DFT results

Task: estimate the r²SCAN result for Ag7In4Ga [C2/m].
Answer: Ag 4d orbital occupancy per atom 9.8, Ag 4d-band center vs. E_F (occupied states) -5.31 eV, In 5s orbital occupancy per atom 1.3, In 5s-band center vs. E_F (occupied states) -5.65 eV, In 5p orbital occupancy per atom 2.3 and In 5p-band center vs. E_F (occupied states) -3.39 eV

Q: What does r2SCAN+rVV10 give for C19H13BrOS [P-1]?
A: The conduction-band effective mass is 4.90 m_e.

Q: What does r2SCAN+U give for Fe5O4F8 [Cmmm]?
A: The average Bader volume per Fe atom is 7.4 Å^3, the average Bader volume per O atom is 12.5 Å^3 and the average Bader volume per F atom is 13.2 Å^3.

Q: What does r2SCAN+rVV10 give for Rb2NdSmS4 [P2/m]?
A: The VB1–VB2 splitting is 0.00 eV.

Task: estimate the HSE result for NiV2O6 [C2/m].
Answer: largest absolute integrated magnetization in any Ni atomic sphere 1.71 Bohr magnetons

Q: What does r²SCAN give for Sr8In2Sn [Immm]?
A: The Sn 5p orbital occupancy per atom is 4.3 and the Sn 5p-band center vs. E_F (occupied states) is -1.72 eV.

Task: estimate the r2SCAN+rVV10 result for Tl2PrScTe4 [P2/m].
Answer: conduction-band effective mass 0.71 m_e

Task: estimate the r²SCAN result for Na4MgF6 [R-3c].
Answer: electron effective mass m_n* (density of states) 0.58 m_e, CB effective density of states at 300 K 1.1e+19 per cm³, spacing of the two lowest CBs 3.22 eV, hole effective mass m_h* 17 m_e, effective hole mass for density of states calculations 31 m_e and effective density of states in the valence band at 300 K 4.3e+21 per cm³

Q: What does r2SCAN+rVV10 give for CaMgBr4 [P2/m]?
A: The conduction-band effective mass is 0.40 m_e.

Task: estimate the r2SCAN with spin–orbit coupling result for CaZn2Br6·6H2O [C2/m].
Answer: band gap E_g including spin-orbit coupling (r2SCAN) 4.23 eV

Task: estimate the r²SCAN result for BaSc(PO4)2 [P-3m1].
Answer: average volume per atom 14.9 Å^3/atom

Q: What does r²SCAN give for Sc2Zr3 [R-3m]?
A: The G-modulus is 27.9 GPa, the E-modulus is 74.1 GPa, the Poisson's ratio σ is 0.33, the density is 5.08 g/cm³, the bulk modulus B is 71.4 GPa and the A_U is 2.2.

Q: What does r²SCAN give for TbMoB4 [Pbam]?
A: The average volume per atom is 10.6 Å^3/atom.

Q: What does HSE give for Rb3PO4 [Pnma]?
A: The computed minimum direct band gap is 5.42 eV and the computed band gap in the presence of spin-orbit coupling is 5.42 eV.

Q: What does r2SCAN+U give for CaMnO3 [Cmcm]?
A: The average Bader volume per Ca atom is 10.5 Å^3, the average Bader volume per Mn atom is 6.8 Å^3 and the average Bader volume per O atom is 11.4 Å^3.

Q: What does r²SCAN give for RbNa3(O2)4 [I4/mmm]?
A: The local magnetic moment on O is 0.33 Bohr magnetons.

Q: What does r2SCAN+rVV10 shifted to the HSE06 gap give for Fr2LiAcCl6 [Fm-3m]?
A: The direct optical absorption onset E_onset at 10 μm⁻¹ is 6.98 eV, the absorption coefficient at 589 nm from direct transitions is 0.00 per μm and the ideal solar conversion efficiency of a 0.5 micron thick PV cell without phonon-assisted absorption is 0.0 %.

Q: What does r2SCAN+rVV10 give for Rb8Bi2Se [Immm]?
A: The conduction-band effective mass is 0.16 m_e.

Q: What does r²SCAN give for Ag2CdSiSe2S2 [Fmm2]?
A: The C44 is 15.2 GPa, the C55 is 21.4 GPa and the C66 is 10.1 GPa.

Q: What does r²SCAN give for SrPt2InGe [P4/nmm]?
A: The reflectivity (450 nm) is 49 %, the reflectivity (550 nm) is 55 %, the reflectivity (633 nm) is 64 % and the reflectivity (650 nm) is 64 %.

Task: estimate the r2SCAN shifted to the HSE06 gap result for Na2Li2ZnTeO6 [C2].
Answer: direct optical absorption onset E_onset at 1 μm⁻¹ 5.34 eV, computed energy difference ΔE (absorption onset minus band gap) 0.90 eV, direct optical absorption onset E_onset at 10 μm⁻¹ 5.73 eV, absorption coefficient at 589 nm from direct transitions 0.00 per μm and ideal solar conversion efficiency of a 0.5 micron thick PV cell without phonon-assisted absorption 0.0 %

Q: What does r2SCAN+rVV10 give for CeCuBr6 [C2/m]?
A: The electron effective mass m_n* (density of states) is 8.2 m_e, the CB effective density of states at 300 K is 5.9e+20 per cm³, the energy of the next same-spin conduction band above the lowest conduction band is 0.28 eV, the hole effective mass m_h* is 5.7 m_e, the effective hole mass for density of states calculations is 9.6 m_e and the effective density of states in the valence band at 300 K is 7.4e+20 per cm³.

Task: estimate the r²SCAN result for Ti3Nb2 [I4/mmm].
Answer: maximum spin moment within an atomic sphere 0.96 Bohr magnetons

Q: What does r²SCAN give for LiAcUO5 [C2/c]?
A: The Bader partial charge averaged over Li sites is 0.90 e, the Bader partial charge averaged over Ac sites is 2.34 e, the Bader partial charge averaged over U sites is 2.96 e and the Bader partial charge averaged over O sites is -1.24 e.